Calculated properties

With DFT-r2SCAN, we obtain for trigonal Ti₆ON (P-31c, trigonal) a shear modulus G of 102 GPa and an elastic modulus (E) of 255 GPa.

With DFT-r2SCAN, we obtain for tetragonal CaMnGe (P4/nmm, tetragonal) a shear modulus G of 44 GPa and an elastic modulus (E) of 105 GPa.

Calculations on LiLaTe2 (R-3m) with DFT-r2SCAN yield a shear modulus G of 15 GPa and an elastic modulus (E) of 39 GPa.

With r²SCAN+rVV10, we obtain for cubic Cu₃GeH (Pm-3m, cubic) a shear modulus G of 35 GPa and an elastic modulus (E) of 97 GPa.

Calculations on orthorhombic CaAgIn₄ (Cmcm, orthorhombic) with DFT-PBEsol yield a shear modulus G of 20 GPa and an elastic modulus (E) of 54 GPa.

Calculations on rock-salt ScSb (Fm-3m, cubic) with DFT-r2SCAN yield a shear modulus G of 41 GPa and an elastic modulus (E) of 103 GPa.

With DFT-r2SCAN, we obtain for sulvanite-type Cu₃TaS₄ a shear modulus G of 27 GPa and an elastic modulus (E) of 67 GPa.

Calculations on La5B4N9 (Pbcm) with DFT-r2SCAN yield a shear modulus G of 68 GPa and an elastic modulus (E) of 173 GPa.

Calculations on beta-Mn-type Mo₃Re₂C with DFT-r2SCAN yield a shear modulus G of 47 GPa and an elastic modulus (E) of 136 GPa.

With r²SCAN+U, we obtain for monoclinic NiMnV₄O₁₂ (C2, monoclinic) a shear modulus G of 32 GPa and an elastic modulus (E) of 82 GPa.

With DFT-r2SCAN, we obtain for tetragonal La₂PtO₄ (I4/mmm, tetragonal) a shear modulus G of 65 GPa and an elastic modulus (E) of 170 GPa.

With DFT-r2SCAN, we obtain for CuAu-ordered CuInS₂ a shear modulus G of 27 GPa and an elastic modulus (E) of 73 GPa.

With DFT-r2SCAN, we obtain for B32 LiCd a shear modulus G of 18 GPa and an elastic modulus (E) of 47 GPa.

In experiments on GaN (P63mc), the shear modulus is 118 GPa and the Young's modulus is 287 GPa (wurtzite). Calculations on wurtzite GaN (P6₃mc, hexagonal) with DFT-PBEsol yield a shear modulus G of 107 GPa and an elastic modulus (E) of 271 GPa.

With DFT-r2SCAN, we obtain for CuSi2P3 (Cc) a shear modulus G of 66 GPa and an elastic modulus (E) of 164 GPa.

With DFT-r2SCAN, we obtain for Tl3O4 (Fd-3m) a shear modulus G of 27 GPa and an elastic modulus (E) of 74 GPa.

With DFT-r2SCAN, we obtain for monoclinic CuIn₂Se₃I (Cm, monoclinic) a shear modulus G of 16 GPa and an elastic modulus (E) of 42 GPa.

With DFT-r2SCAN, we obtain for tetragonal Al₂SiSe (I-42d, tetragonal) a shear modulus G of 36 GPa and an elastic modulus (E) of 91 GPa.

Calculations on zinc-blende TlP with DFT-r2SCAN yield a shear modulus G of 27 GPa and an elastic modulus (E) of 70 GPa.

With DFT-r2SCAN, we obtain for cubic Cs₂Mg₂W₃O₁₂ (P2₁3, cubic) a shear modulus G of 30 GPa and an elastic modulus (E) of 74 GPa.

With DFT-r2SCAN, we obtain for triclinic ZnAuF₅ (P-1, triclinic) a shear modulus G of 20 GPa and an elastic modulus (E) of 52 GPa.

With r²SCAN+rVV10, we obtain for Bi3Sb2Te2 (C2/m) a shear modulus G of 13 GPa and an elastic modulus (E) of 34 GPa.

With DFT-r2SCAN, we obtain for Ca4LaTe5 (I4/mmm) a shear modulus G of 27 GPa and an elastic modulus (E) of 67 GPa.

With DFT-r2SCAN, we obtain for orthorhombic Nd₂PdGe₃ (Pmm2, orthorhombic) a shear modulus G of 48 GPa and an elastic modulus (E) of 123 GPa.

With DFT-r2SCAN, we obtain for tetragonal Li₈Mg (I4/mmm, tetragonal) a shear modulus G of 6 GPa and an elastic modulus (E) of 16 GPa.

With DFT-r2SCAN, we obtain for tetragonal AgHg₂InS₄ (I-42m, tetragonal) a shear modulus G of 15 GPa and an elastic modulus (E) of 40 GPa.

Calculations on monoclinic Sc₅SiSe₅ (Cm, monoclinic) with DFT-r2SCAN yield a shear modulus G of 48 GPa and an elastic modulus (E) of 116 GPa.

Calculations on MgRh6GeAs3 (P-6m2) with r²SCAN+rVV10 yield a shear modulus G of 63 GPa and an elastic modulus (E) of 171 GPa.

Calculations on monoclinic BiMnO₃ (C2/c, monoclinic) with r²SCAN+U yield a shear modulus G of 58 GPa and an elastic modulus (E) of 148 GPa.

Calculations on cubic Ca₃N₂ (Ia-3, cubic) with r²SCAN+rVV10 yield a shear modulus G of 36 GPa and an elastic modulus (E) of 93 GPa.

With DFT-r2SCAN, we obtain for Ca2Pd6Be (Fm-3m) a shear modulus G of 33 GPa and an elastic modulus (E) of 90 GPa.

With DFT-r2SCAN, we obtain for Mg3TaRh4 (Pmmm) a shear modulus G of 74 GPa and an elastic modulus (E) of 189 GPa.